We ran PBEsol on the Al1 As4 Ga4 P1 (100) surface in Imm2 (4.0 Å film) and found that its specific surface energy is 0.62 J m⁻².

We ran PBEsol+D3 on the (100) surface of In3P2As in I-4m2 (4.3 Å film) (remark: doubtful: it includes the strain energy of another functional's geometry) and found that its specific surface energy is 0.67 J m⁻².

When the (110) surface of Na2PtH6 in Fm-3m (10.2 Å film) is calculated with r²SCAN, the specific surface energy is 0.31 J m⁻².

We ran PBE on the ordered ZnS0.4Se0.6 (100) surface in I-4m2 (4.0 Å film) and found that its specific surface energy is 0.26 J m⁻².

We ran PBEsol on the Cd1 Rh2 Sn1 (110) surface in Fm-3m (6.8 Å film) and found that its specific surface energy is 1.26 J m⁻².

When the S2 Se2 Te1 Zn5 (11-20) surface in R3m (4.0 Å film) is calculated with MACE-MPA-0 (machine-learned potential), the specific surface energy is 0.19 J m⁻².

We ran PBE on the CuPt-ordered Ga0.5Al0.5As (11-20) surface (8.0 Å film) (remark: doubtful: it includes the strain energy of another functional's geometry) and found that its specific surface energy is 0.62 J m⁻².

We ran SevenNet-l3i5 (machine-learned potential) on the Ag2 Ga1 Li1 (110) surface in Fm-3m (6.8 Å film) and found that its specific surface energy is 0.68 J m⁻².

We ran r²SCAN on the B2 C1 Lu1 Ni2 (100) surface in I4/mmm (6.9 Å film) and found that its specific surface energy is 2.52 J m⁻².

We ran PBEsol on the Cu1 Ni1 S2 Se2 (110) surface in P2/m (8.7 Å film) and found that its specific surface energy is 0.30 J m⁻².

When the (110) surface of HfZrO4 in I41/a (7.1 Å film) is calculated with LDA, the specific surface energy is 1.41 J m⁻².

When the Ge2 Si2 Ta1 W1 (010) surface in Amm2 (7.0 Å film) is calculated with r²SCAN (remark: doubtful: it includes the strain energy of another functional's geometry), the specific surface energy is 2.07 J m⁻².

We ran r²SCAN on the elpasolite Rb2NaCoF6 (110) surface (6.1 Å film) and found that its specific surface energy is 0.38 J m⁻².

We ran r²SCAN on the Al (111) surface in Fm-3m (7.0 Å film) and found that its specific surface energy is 0.89 J m⁻². Measurements on Al (Fm-3m) find a mean surface energy of 1.14 J/m² (in ultra high vacuum or helium).

When the ordered KCl0.5Br0.5 (11-20) surface in R-3m (9.2 Å film) is calculated with PBE+D4 (remark: doubtful: it includes the strain energy of another functional's geometry), the specific surface energy is 0.28 J m⁻².

When the Al2 N1 P1 (11-20) surface in P3m1 (5.2 Å film) is calculated with PET-OMat-S (machine-learned potential), the specific surface energy is 0.68 J m⁻².